When Cd1 Se1 Te7 Zn7 [Pm, monoclinic] is calculated with DFT-HSE06, the calculated largest energy gap near the Fermi level is 1.719 eV and the calculated HOMO-LUMO gap is 1.719 eV. When MgZr5Zn4 [P4/mmm] is calculated with PET-OMat-S (machine-learned potential), the atomic volume is 19.3 Å³ per atom. We ran DFT-PBEsol on Sn substituting for Ir in IrAl3 [P63/mmc] (25% Sn) and found that its density of electronic states g(E) within roughly 0.4 eV on either side of the Fermi level is 0.225 states/eV per atom. We ran HSE06+D3 on a sheet of InSbS [C2/m] (2 layers) and found that its cleavage energy E_cl is 0.22 J/m². We ran BEEF-vdW on Ir4AgRh2 [Amm2] and found that its density of electronic states g(E) within roughly 0.4 eV on either side of the Fermi level is 1.200 states/eV per atom. We ran r²SCAN+rVV10 on Co3 Ti2 Y1 [P4/mmm, tetragonal] and found that its formation energy per atom is -0.20 eV per atom. When the (11-20) surface of BaPdGe2 [R-3m] (8.6 Å film) is calculated with WC (remark: doubtful: it includes the strain energy of another functional's geometry), the surface energy is 0.79 J/m². When a neutral C vacancy (next to 3 Hf and 3 Sc) in Sc3HfC2S2 [P3m1] (32-atom cell) is calculated with DFT-HSE06, the density of electronic states g(E) within roughly 0.4 eV on either side of the Fermi level is 0.226 states/eV per atom.